First-principles data

At the PET-MAD-S 1.6 (machine-learned potential) level, tetragonal LiIn₃As₂S₂ in P4̄m2 shows a heat of formation of -0.75 eV per atom.
According to DFT (LDA), tetragonal HfTiSi₂O₈ in I4̄m2 (remark: doubtful: it includes the strain energy of another functional's geometry) has a heat of formation of -3.32 eV per atom.
According to r2SCAN-L, monoclinic PbCd₂Se₃ in C2/c (remark: doubtful: it includes the strain energy of another functional's geometry) has a heat of formation of -0.63 eV per atom.
According to mBEEF, tetragonal Nb₅S₂ in I4/mmm (remark: doubtful: it includes the strain energy of another functional's geometry) has a heat of formation of -0.55 eV per atom.